formula; space group; method; lowest Γ-point optical phonon frequency from a machine-learned potential (negative if imaginary) [cm-1]; maximum phonon frequency at Γ from a machine-learned interatomic potential (no NAC) [cm-1]; lowest cell-doubling zone-boundary phonon frequency (MLIP, imaginary modes shown as negative) [cm-1]; imaginary soft-mode frequency from an ML potential (most negative value, 0 if none) [cm-1]; upper limit of the phonon spectrum predicted by an ML potential [cm-1]
VCu2Bi; Pmm2; PET-OMat, harmonic, on a structure that the potential relaxed and DFT didn't; 3; 296; -14; -14; 296